Computed values

When tantalum niobium oxide (TaNbO5) (space group Pmn21) (+3% biaxial strain parallel to (001)) is calculated with HSE06@PBE, the calculated band gap is 4.2 eV. When WMo3S8 (space group Pmm2) (-1% biaxial strain in the (010) plane) is calculated with PBE+D3(BJ), the calculated band gap is 0.8 eV. When indium gallium aluminum arsenide (InGa2AlAs4) (space group Cm) (+1.5% strain along the [001] axis, no transverse cell relaxation) is calculated with TASK, the calculated band gap is 1.7 eV. When intermetallic AuAg3In (space group R3m) (+1.5% biaxial strain parallel to (0001)) is calculated with WC, the calculated band gap is 0.0 eV. Measurements on CrSi2 (P6222) find a band gap of 0.3 eV (300 K). When C40 CrSi2 is calculated with HSE06, the calculated band gap is 1.3 eV. When GeSb4Te4 (space group P-3m1) is calculated with LDA, the calculated band gap is 0.0 eV. We ran HSE06@PBE on W2SSeTe2 (space group P3m1) and found that its calculated band gap is 0.9 eV. When Fe4CoNi3 (space group P4mm) (+2.4% biaxial strain in the (100) plane) is calculated with PBEsol, the calculated band gap is 0.0 eV. In experiments on SiSe2 (phase not stated), the band gap is 2.4 eV. When SiSe2 (space group P-3m1) is calculated with HSE06, the calculated band gap is 1.0 eV. We ran r2SCANh on ZnGeTi2O6 (space group R3) and found that its calculated band gap is 2.4 eV. We ran HSE06 on HfZrTiTe6 (space group R3) and found that its calculated band gap is 0.0 eV. When sodium tantalum oxide (NaTa3O8) (space group Pmmn) (under uniaxial strain of -1.2% in the [010] direction) is calculated with PBEsol, the calculated band gap is 3.1 eV.